Formula, System, Theory, Remark, Result
"germanium (100) surface, initially bare with p(2×2) buckled dimers, after adsorption of 4.7 × 10¹⁴ HCl molecules/cm²", 1.28 nm^2 surface supercell, r2SCAN+rVV10, "a rebuilt layer, which a real surface needn't reach", "mean net atomic charge (Bader) of added Cl with 1 Ge neighbours -0.54 e; d_Cl-Ge (avg.), added Cl bound to 1 Ge 2.170 Å"
"Al(110) slab, initially bare, with Cl surface coverage of 17.8 atoms per square nanometre", 0.90 nm^2 surface supercell, r2SCAN+rVV10, "a rebuilt layer, which a real surface needn't reach", "mean net atomic charge (Bader) of added Cl with 1 Al neighbours -0.81 e; d_Cl-Al (avg.), added Cl bound to 1 Al 2.080 Å"
"hydroxylated wurtzite ZnO(0001) with 5.6 bridging OH per nm², in which 3.7 OH per nm² have been swapped for F", 1.08 nm^2 surface supercell, r2SCAN+rVV10, the polar slab has an unscreened field, "mean net atomic charge (Bader) of added F with 3 Zn neighbours -0.79 e; d_F-Zn (avg.), added F bound to 3 Zn 2.170 Å"
surface formed by adsorbing HF on bare GaAs(110) at an areal density of 2.2 nm⁻², 1.35 nm^2 surface supercell, r2SCAN+rVV10, -, "mean net atomic charge (Bader) of added H with 1 As neighbours -0.16 e; d_H-As (avg.), added H bound to 1 As 1.506 Å"
"AlN(10-10), with one OH on each top Al and one H on each top N, after adsorbing 1.1 HF per nm²", 0.93 nm^2 surface supercell, r2SCAN+rVV10, "a rebuilt layer, which a real surface needn't reach; the starting surface has a lower form", "mean net atomic charge (Bader) of added F with 1 Al neighbours -0.91 e; d_F-Al (avg.), added F bound to 1 Al 1.712 Å"
"Ir(111) slab, initially bare, with H surface coverage of 11.8 atoms per square nanometre", 0.76 nm^2 surface supercell, r2SCAN+rVV10, -, "mean net atomic charge (Bader) of added H with 1 Ir neighbours -0.05 e; d_H-Ir (avg.), added H bound to 1 Ir 1.582 Å"
surface formed by adsorbing HBr on bare InP(110) at an areal density of 6.1 nm⁻², 1.47 nm^2 surface supercell, r2SCAN+rVV10, "a rebuilt layer, which a real surface needn't reach", "mean net atomic charge (Bader) of added Br with 1 In neighbours -0.53 e; d_Br-In (avg.), added Br bound to 1 In 2.501 Å"
single-layer MoS2 after substitution of 5.7 S/nm² by Cl, 1.40 nm^2 surface supercell, r2SCAN+rVV10, "a rebuilt layer, which a real surface needn't reach", "mean net atomic charge (Bader) of added Cl with 3 Mo neighbours -0.59 e; d_Cl-Mo (avg.), added Cl bound to 3 Mo 2.528 Å"
"(001) surface of hydroxylated monoclinic HfO2, 7.6 bridging OH groups per nm², following adsorption of 7.6 HCl per nm²", 1.05 nm^2 surface supercell, r2SCAN+rVV10, -, "mean net atomic charge (Bader) of added Cl with 1 Hf neighbours -0.70 e; d_Cl-Hf (avg.), added Cl bound to 1 Hf 2.573 Å"
"H-covered bixbyite In2O3(111) (10.1 H/nm², initially bare)", 1.78 nm^2 surface supercell, r2SCAN+rVV10, "a rebuilt layer, which a real surface needn't reach; electrons probably enter the slab's conduction band, so it's sensitive to the cell and method", "mean net atomic charge (Bader) of added H with 1 O neighbours 0.58 e; d_H-O (avg.), added H bound to 1 O 0.971 Å"
"Pt(111) slab, initially bare, with H surface coverage of 5.0 atoms per square nanometre", 0.80 nm^2 surface supercell, r2SCAN+rVV10, r2SCAN+rVV10's magnetism here may be an artefact, Bader charge averaged over added hydrogen atoms that occupy fcc hollow sites and bind 3 Pt each -0.06 e; average H-Pt bond length for added H at an fcc hollow site bonded to 3 Pt 1.850 Å
"La2O3 (0001) facet (hexagonal phase, hydroxylated with OH, rearranged) with Br in place of OH at an areal density of 10.0 nm⁻²", 1.20 nm^2 surface supercell, r2SCAN+rVV10, "a rebuilt layer, which a real surface needn't reach", "mean net atomic charge (Bader) of added Br with 2 La neighbours -0.72 e; d_Br-La (avg.), added Br bound to 2 La 3.053 Å"
"initially bare Ni(110), after adsorbing 11.8 H per nm²", 0.68 nm² cell, r2SCAN+rVV10, its electronic state is in doubt, "mean net atomic charge (Bader) of added H with 3 Ni neighbours -0.30 e; d_H-Ni (avg.), added H bound to 3 Ni 1.683 Å"
"SnO2(110) (rutile, initially clean) + 0.8 HCl(ads) per nm²", 1.29 nm^2 surface supercell, r2SCAN+rVV10, sensitive to the slab's thickness, "mean net atomic charge (Bader) of added Cl with 1 Sn neighbours -0.61 e; d_Cl-Sn (avg.), added Cl bound to 1 Sn 2.393 Å"
"rearranged form of fluorinated β-Ga2O3(010), with terminal F and bridging F, after replacing 4.4 O per nm² by 2 F each", 1.37 nm^2 surface supercell, r2SCAN+rVV10, "a rebuilt layer, which a real surface needn't reach", "mean net atomic charge (Bader) of added F with 2 Ga neighbours -0.75 e; d_F-Ga (avg.), added F bound to 2 Ga 1.953 Å"
"siloxane-bridged (0001) surface of α-quartz SiO2, initially bare, after substitution of 2 Cl for each of 0.7 O atoms per nm²", 1.44 nm^2 surface supercell, r2SCAN+rVV10, -, "mean net atomic charge (Bader) of added Cl with 1 Si neighbours -0.78 e; d_Cl-Si (avg.), added Cl bound to 1 Si 1.999 Å"